{"compound": "InGaZnO4 in a low-density amorphous state at 5.24 g/cm³", "system": "O atom (bonded to 2 In and 1 Zn; 3.68 Å from the defect) at an O vacancy holding one H (charge -1; as H on metal; the missing O was bonded to 2 Ga and 1 Zn; nearest metals Ga at 1.4 Å, Ga at 1.4 Å, Zn at 1.9 Å, Ga at 3.8 Å and In at 3.8 Å)", "method": "LAK on r2SCAN geometries", "remark": "such values missed their lab check; a learned potential made the glass; metals trap two of the electrons, and in HSE06 such forms are almost never as stable as charge +1", "¹⁷O quadrupole coupling constant (C_Q) [MHz]": 4.25}
{"compound": "distorted cubic TaN(100) without adsorbates", "system": "surface Ta atom (bonded to 5 N, and to Cl of the adsorbate; 0.6 Å below the adsorbate-free surface's top heavy atom) beside reacted ClF3 (split into Cl (on Ta) and 3 × F (on Ta)), at a coverage of 0.65/nm²", "method": "RPBE ΔSCF on r2SCAN+rVV10 geometries", "remark": "its lab check passed, but had no case like this; the thin slab distorts; the surface is metastable, as it has a lower form; the slab is probably too thin, so it may be 0.4 eV off; other products may be lower", "Ta 4f7/2 binding energy shift relative to the substrate peak [eV]": 0.10}
{"compound": "BHN(CH3)2 on the (111) surface of molybdenum", "method": "rev-vdW-DF2", "remark": "this method missed its lab check", "formation energy (gas-phase reference states: BH3, NH3, CH4, H2) [eV]": -1.38}
{"compound": "the reaction Ru(acac)2(CO)2* + O* → Ru(acac)2(CO)* + CO2* on Ru(0001)", "system": "acac: acetylacetonate", "method": "harmonic transition-state theory on RPBE//rev-vdW-DF2", "remark": "only an estimate, as no saddle converged", "log10 k_fwd (s⁻¹ per site, unit coverages) at 200 °C": -1.7, "log10 k_fwd (s⁻¹ per site, unit coverages) at 300 °C": 0.9, "log10 k_fwd (s⁻¹ per site, unit coverages) at 400 °C": 2.6, "log10 of the site-normalized backward rate constant in s⁻¹ at unit coverages, 300 °C": 7.2}
{"compound": "Ge–Si oxidation by HO2⁻(aq) in SiGe modeled as the GeH(SiH3)2-SiH3 cluster", "system": "microsolvated by 3 additional H2O, etchant at 1 M, multistep oxidative route, not the lowest identified", "method": "LC-ωPBE-D3(BJ)/SMD//B3LYP-D4", "remark": "this method missed its lab check; ωB97M-V's barriers for Ge and SiGe are far above those from measured etch rates", "free energy of activation ΔG_act (25 °C, max. rise from reactants or any prior minimum) [kJ/mol]": 79.0}
{"compound": "4H-CSi", "system": "P-O pair (P_{Si}–O_{i}), 4H, q = -1, Si site (4 × C at 1.88–1.89 Å)", "method": "r2SCAN", "q_Bader(C) for one atom 4.1 Å from the defect center [e]": -2.72, "average partial charge from Bader analysis of 3 silicon atoms 4.4 Å away from the defect center [e]": 2.75}
{"compound": "reaction HCl* → Cl* + H* on Mo/Si-terminated tetragonal MoSi2(110)", "method": "rev-vdW-DF2", "remark": "this method missed its lab check; the saddle is mainly another motion than the bond's breaking", "activation energy from the adsorbed reactant [eV]": 0.03, "apparent activation energy relative to the gas-phase reactant [eV]": -0.48}
{"compound": "cubic In2O3", "system": "P on the O site (P_{O}), ground-state configuration in each charge state", "method": "HSE06", "remark": "not checked against measurements", "relaxation volume (charge state +1, electron reservoir at the VBM) [Å^3]": 16.2, "relaxation volume for q = +1, E_F at the CBM [Å^3]": 22.1, "minimum dE_f/dε over defect orientations for biaxial tensile strain in the (001) plane, q = +1, E_F at the VBM [meV/%]": -285, "max. slope of formation energy vs. (001) biaxial tensile strain across orientational variants of the defect, q = +1, E_F = VBM [meV/%]": 11, "lowest slope of formation energy vs. tensile strain among defect orientations, uniaxial stress along [110], charge +1, Fermi level at the valence band maximum [meV/%]": -146, "upper limit over orientations of the formation energy vs. tensile strain slope, uniaxial stress along [110], charge +1, Fermi energy at the valence band edge [meV/%]": 38}
{"compound": "gas-phase reaction YCl2(NHtBu) → YCl2 + NHtBu", "method": "r2SCAN-D4//PBE0-D3(BJ)", "remark": "not checked against measurements", "bond-breaking enthalpy at 298 K [kJ/mol]": 381.1}
{"compound": "gaseous [TaCl5]2", "system": "name: tantalum pentachloride dimer", "method": "ωB97X-D3(BJ)", "zero-point energy correction [eV]": 0.403}
{"compound": "hydroxylated m-ZrO2(-111) with 4.5 × 10¹⁴ bridging OH/cm²", "system": "reaction O-H* + RuCpEt(CO)2 → O-RuEt(CO)2* + CpH (RuCpEt(CO)2 = dicarbonyl(cyclopentadienyl)(ethyl)ruthenium), 10 Pa gas pressure, 1.33 nm² cell", "method": "transition-state theory on r2SCAN+rVV10", "remark": "this method missed its lab check on sticking probabilities", "log10 of net reaction events per site per second at 150 °C, disregarding competing reactions": -10.2, "log10 of net reaction events per site per second at 250 °C, disregarding competing reactions": -7.6, "log10 of net reaction events per site per second at 350 °C, disregarding competing reactions": -5.8, "log10 of net reaction events per site per second at 450 °C, disregarding competing reactions": -4.6}
{"compound": "gaseous SiCl4⁻", "system": "doublet, anion of: silicon tetrachloride", "method": "ωB97X-D3(BJ)", "zero-point energy correction [eV]": 0.149, "lowest harmonic vibrational wavenumber [cm-1]": 100, "highest vibrational frequency in the harmonic approximation [cm-1]": 499}
{"compound": "ZrO2:Ge (Pca2₁, Ge on 6.25% of cation sites)", "system": "(111) thin film under +1% epitaxial strain, equal biaxial, one Zr30Ge2O64 SQS supercell, single-domain, Cartesian 1 along the longest lattice vector of the polar cell, 3 along +P with fluorite as the zero of polarization", "method": "r2SCAN+rVV10", "remark": "not checked against measurements", "stiffness coefficient C11 [GPa]": 277, "stiffness coefficient C22 [GPa]": 365, "stiffness coefficient C33 [GPa]": 373, "stiffness coefficient C23 [GPa]": 127, "stiffness coefficient C13 [GPa]": 83, "stiffness coefficient C12 [GPa]": 106}
{"compound": "gas-phase dissociation InMe3(thf)⁻ (in loosely held pieces) → InMe2(thf) + CH3⁻", "system": "thf: tetrahydrofuran", "method": "ωB97M-V//ωB97X-D3(BJ)", "remark": "not checked against measurements; the ion is at best metastable; a dipole-bound anion wouldn't show in this basis", "ΔE of dissociation at 0 K [eV]": 2.69}
{"compound": "charge-compensated Gd/Si co-doped polar orthorhombic HfO2 (Pca2_1) with Gd on 6.25% and Si on 3.12% of cation sites and vacancies on 1.56% of O sites", "system": "σ = 0, one Hf29Gd2SiO63 SQS supercell, coherent polarization reversal with polar/spacer layer exchange", "method": "r2SCAN+rVV10", "remark": "this method missed its lab check; includes an atom's hop to another site; another path to the same state is lower; real films switch at far lower fields", "homogeneous-switching coercive field from the path's steepest slope, forward [MV/cm]": 14.4, "backward-switching intrinsic E_c, from the steepest gradient of the energy–polarization path [MV/cm]": 12.2}
{"compound": "gas-phase dissociative ionization e⁻ + Ni(EtCp) → Ni + EtCp⁺ + 2 e⁻", "method": "CCSD(T)//ωB97X-D3(BJ)", "remark": "not checked against measurements; a ground state's spin is unsure", "thermochemical threshold at 0 K [eV]": 11.21}
{"compound": "gas-phase EI fragmentation pathway MoCl5(AsH3) + e⁻ → [MoCl5]⁺ + AsH3 + 2e⁻", "method": "B2GP-PLYP-D3(BJ)//ωB97X-D3(BJ)", "remark": "not checked against measurements", "thermochemical threshold at 0 K [eV]": 9.50}
{"compound": "the (31-42) twin boundary in hcp Re", "method": "r2SCAN", "remark": "not checked against measurements; may depend on the cell's size", "separation energy [J/m²]": 5.50}
{"compound": "InGaZnO4 (R3m) with Si on 25% of the In sites (3.1×10²¹ cm⁻³)", "system": "crystal with Ga and Zn in separate layers, periodic array of neutral dopants, at the undoped r2SCAN lattice, no spin-orbit coupling", "method": "r2SCAN", "remark": "not checked against measurements", "folding-corrected band slope dE/dk at the Fermi surface relative to the undoped band's": 0.92, "unfolded spectral weight at the Fermi level [%]": 86, "site-projected band weight on Si (Fermi surface) [%]": 1.9, "site-projected band weight at the Fermi surface (replaced atom, before doping) [%]": 6.0}
{"compound": "extra La atom in fluorosilicate glass (SiOF) with 7% F", "system": "q = 0, ensemble mean over amorphous models, lowest-energy site in each", "method": "HSE06 on r2SCAN geometries", "remark": "not checked against measurements; the glass is a bond-switching model", "solution energy referenced to the isolated La atom [eV]": -3.27}
{"compound": "amorphous SiO2 on amorphous InGaZnO4", "system": "Si atom (bonded to 3 O at 1.64 to 1.68 Å and 1 N at 1.69 Å; bonded to the added N; at the interface) at an O vacancy with added N (charge -1; 0.9 Å into the amorphous InGaZnO4 from the interface) in a stack", "method": "HSE06", "remark": "one small model of the interface", "ground-state intrinsic atomic orbital charge q_IAO of Si [e]": 1.63}
{"compound": "gas-phase ion-pair formation e⁻ + SiMe(OEt)2 → SiMe(OEt)⁺ + OEt⁻ + e⁻", "method": "PBE0-D3(BJ)//ωB97X-D3(BJ)", "remark": "not checked against measurements", "thermochemical threshold at 0 K [eV]": 9.47}
{"compound": "nitrogen vacancy (V_N) in the vicinity of the Al2O3/Al0.25Ga0.75N(0001) interface", "system": "6.1 Å into Al0.25Ga0.75N from interface 2, N-face Al0.25Ga0.75N (000-1) / Al2O3, mixed 1 Al, 3 Ga coordination", "method": "TASK", "remark": "one site in one model; the same calculation in HSE06 missed its lab check", "+3/+1 trap level above the Al0.25Ga0.75N valence band edge [eV]": 0.00, "+1/0 trap level above the Al0.25Ga0.75N valence band edge [eV]": 2.91, "0/-1 trap level above the Al0.25Ga0.75N valence band edge [eV]": 3.16}
{"compound": "Ta–ring bond cleavage on Al-terminated Al3Ta(110) (Ta(cyclo[CCHCHCHCH])* → Ta* + cyclo[CCHCHCHCH]*)", "method": "RPBE//rev-vdW-DF2", "remark": "only an estimate, as no saddle converged", "activation energy from the adsorbed reactant [eV]": 2.50}